Simulation summary

Within scalar-relativistic Hartree-Fock, an isolated neutral Si–Pd atom pair (head-on approach along the lowest potential curve found, at the stated c.m. energy) (remark: not checked against measurements) is found to have an apsis of the collision at 1000 eV of 0.532 Å and an apsis of the collision at 3000 eV of 0.3614 Å.
Within HSE06 on r2SCAN+rVV10 geometries, layered hexagonal (held flat) Al0.83Sc0.17N with Lu on 2.08% of the cation sites (stress-free, one quasi-random Al39Sc8LuN48 cell) (remark: not checked against measurements) is found to have a relative energy (wurtzite phase = 0) of 140.3 meV per formula unit.
Within PBE0-D3(BJ) on r2SCAN+rVV10 geometries, one Ar atom in Si28B6P4O75 glass (a borophosphosilicate with Si, B and P in the atomic proportions 14:3:2) (bottleneck of a single cell, ring of 7 Si + 1 B + 8 O, center 1.64 Å from nearest unperturbed host atom, min. contact Ar–B 2.52 Å) (remark: not checked against measurements; the glass is a bond-switching model) is found to have an energy barrier for permeation from the gas phase to the highest saddle point on the most favourable path through the glass of 1.75 eV and a bottleneck energy of the easiest diffusion path through the glass, relative to the most stable site of 1.96 eV.
Within rev-vdW-DF2, the conversion of Ti(CH3CH(CH2)CH3)Br3 to Ti(CH3C(CH2)CH3)Br3 + H (all species adsorbed) on the Al termination of Al3Ti(110) (remark: this method missed its lab check; further bonds break past the saddle) is found to have a reaction barrier measured from the adsorbed reactant of 0.78 eV.
An O atom (bonded to 2 Si of the surface) of reacted N2O (split into N2 (with no bond to the surface) and O (on Si)) on H-capped Si(111) with H bonded 1:1 to the top-layer Si atoms (at a coverage of 0.87/nm²) was studied in r2SCAN ΔSCF on r2SCAN+rVV10 geometries (remark: not checked against measurements; other products may be lower), where its chemical shift ΔE_b of the oxygen 1s binding energy relative to oxygen bonded to nitrogen in N2O vapour equals -5.99 eV, its O 1s BE shift, initial-state part (reference: O bonded to N in gas-phase N2O) equals -2.62 eV and its screening contribution to the O 1s binding energy shift with respect to O bound to N in gaseous N2O equals -3.37 eV.
Within ωB97M-V//r2SCAN+rVV10, the reaction SiMe3(NMe2) → SiMe3* + NMe2* (dissociative adsorption) on bare beta-Si3N4(0001) (1.50 nm² simulation cell) (remark: not checked against measurements) is found to have an adsorption energy prior to reaction, negative for binding of -2.62 eV and a reaction energy ΔE, separated reactants → product of -3.56 eV.
W migration by the vacancy mechanism in VN (space group P-6m2) (on V's site, paired with a vacancy of V, rich limits set by the pure elements or spontaneous vacancies, ignoring other compounds) was studied in r²SCAN (remark: this method missed its lab check; diffusion in real samples may be far faster), where its E_a for diffusion, equilibrium c_v, V-rich equals 7.97 eV and its E_a for diffusion, equilibrium c_v, N-rich equals 5.26 eV.
Zn-doped m-HfO2 (P21/c), 9.38 cat% Zn, with 4.69% compensating O vacancies (no applied stress, one SQS realization with cell contents Hf29Zn3O61) was studied in HSE06, where its tr(ε^S)/3 (static, relative) equals 16.8, its smallest eigenvalue of the static ε_r tensor at zero strain change equals 14.9, its intermediate principal value of the clamped static dielectric tensor equals 17.6 and its maximum principal static dielectric constant, strain-clamped equals 17.9.
Within PBEsol ΔSCF on r2SCAN+rVV10 geometries, a surface Al atom (bonded to 5 O; 1.3 Å below the adsorbate-free surface's top heavy atom) beside the adsorbed product of the step OH* + CF3COOH → O2CCF3* + H2O on hydroxylated alpha-phase Al2O3 (0001) with 15.3 × 10¹⁴ bridging OH groups per cm² (at a coverage of 0.73/nm²) (remark: its lab check passed, but had no case like this; its calibration, in a metal, may not carry over; the product may have lower forms) is found to have a BE(Al 2p3/2) relative to E_vac of the surface prior to adsorption (single-line experimental calibration) of 77.68 eV.
Measurements on NiSi (Pnma) find a work function of 4.82 eV. Within r2SCAN+rVV10//rev-vdW-DF2, the (102) surface of nickel monosilicide (NiSi) (space group Pnma) (outer planes as cut: Ni/Ni/Si/Ni at depths of 0.0/0.6/1.2/1.3 Å, axes: 5.2 × 3.4 × 5.6 Å) (remark: not checked against measurements) is found to have a workfunction of 4.2 eV.
Within GGA-PBEsol, LaAl2Ge2 (space group P-3m1) (r2SCAN structure) is found to have a ρλ along the a axis at constant λ of 13.3 ×10⁻¹⁶ Ω m², a ρ₀λ product along c (constant mean free path approximation) of 58.1 ×10⁻¹⁶ Ω m² and a product of bulk resistivity and electron mean free path ρ_0λ (constant λ, conductivity averaged over directions) of 17.9 ×10⁻¹⁶ Ω m².
Within scalar-relativistic CCSD(T), an isolated neutral H–Sr atom pair (energy: CM frame, scattering: classical, potential: repulsive part, state: lowest found) (remark: not checked against measurements; less sure, as one determinant describes the pair poorly) is found to have a momentum-transport cross section for collisions at 100 eV of 1.12 Å², a momentum-transport cross section for collisions at 300 eV of 0.479 Å², a momentum-transport cross section for collisions at 1000 eV of 0.156 Å² and a momentum-transport cross section for collisions at 3000 eV of 0.0493 Å².
the elementary step AlCl3I* → AlCl3* + I* at the Al/Sc-terminated (111) surface of Al3Sc was studied in RPBE//rev-vdW-DF2 (remark: this method puts whole depositions too far uphill), where its ΔE_r (each adsorbed species calculated separately) equals -0.54 eV.
Within transition-state theory on optB88-vdW//r2SCAN+rVV10, (cyclopentadienyl)tris(dimethylamido)hafnium adsorbed on a full inhibitor layer of butylamine (bound by BuNH2 → C4H10N* + ½ H2; 6.1 per nm²) on clean Cu(111) (1.48 nm² periodic slab model) (remark: not checked against measurements; with estimated vibrations) is found to have a log10 k_des (k_des in s⁻¹) for desorption of the intact molecule at 150 °C of 12.5.
polar orthorhombic (Pca21) ZrO2 with Bi on 6.25% of the cation sites and compensating vacancies on 1.56% of the O sites (zero stress, single Zr30Bi2O63 SQS, single domain, axis 1 ∥ long axis, axis 3 ∥ P (fluorite reference)) was studied in GGA-PBEsol (remark: not checked against measurements), where its piezoelectric coefficient e33 equals -1.44 C/m², its piezoelectric coefficient e31 equals -1.66 C/m², its piezoelectric coefficient e32 equals -1.80 C/m², its piezoelectric coefficient e15 equals -0.30 C/m² and its piezoelectric coefficient e24 equals 0.73 C/m².
Within LAK with a full core hole on r2SCAN geometries, an O atom (neighbours Ga at 1.90 Å (which has 4 O), In at 2.13 Å (6 O), In at 2.13 Å (5 O), In at 2.49 Å (6 O)) in non-crystalline In-Ga oxide of metal composition In:Ga = 3:1 (quenched sample no. 2, free of defects, convolved with a 1 eV broadening function, energies calibrated on the observed peak of ZnO) (remark: such values missed their lab check; a learned potential made the glass) is found to have an O K-edge onset energy (σ = 0.25 Mb) of 532.22 eV, an O K-edge XAS centroid (528–548 eV) of 538.10 eV, an O K-edge XAS peak position (1st of 2 peaks) of 534.9 eV and an O K-edge photoabsorption peak location (no. 2 of 2) of 537.5 eV.